First-principles data

We ran r2SCAN on TaMn2Pt (No. 123) and found that its plasma frequency is 3.86 eV, its rms Fermi velocity is 4.22 ×10⁵ m/s, its resistivity times mean free path is 17.0 ×10⁻¹⁶ Ω m², its lowest plasma frequency is 3.61 eV, its highest plasma frequency is 4.31 eV and its resistivity times mean free path along best axis is 13.8 ×10⁻¹⁶ Ω m².
We ran r2SCAN on La2Pd3InGa4 (No. 115) and found that its electrons per atom (filled shells, In 5s) is 0.9, its band centre from the Fermi level (filled shells, In 5s) is -6.24 eV, its electrons per atom (filled shells, In 5p) is 2.1, its band centre from the Fermi level (filled shells, In 5p) is -3.32 eV, its electrons per atom (filled shells, Ga 4s) is 1.1 and its band centre from the Fermi level (filled shells, Ga 4s) is -6.45 eV.